{"compound": "SF4 adsorbate on a hydroxylated monoclinic HfO2(-111) surface with terminal and bridging OH coverages of 2.3 and 2.3 per nm², respectively", "system": "molecular adsorption, coverage 0.76 nm⁻²", "method": "ωB97M-V//r²SCAN+rVV10", "remark": "not checked against measurements; partly dissociated, with a bond stretched by over 18%; at best metastable, as a reacted form is lower in r2SCAN+rVV10", "adsorption energy (negative if bound) [eV]": -1.16}
{"compound": "MeNH2 adsorbed on bare Si(100), with buckled dimers (p(2×2))", "system": "molecular adsorption, coverage 0.85 nm⁻²", "method": "RPA+rSE@PBEsol//r²SCAN+rVV10", "remark": "the same calculation in CCSD(T)-corrected RPA+rSE missed its lab check", "adsorption energy (negative if bound) [eV]": -1.82}